Calculated properties

Sc₃S (Cmcm) by r2SCAN => V/N 20 A^3/atom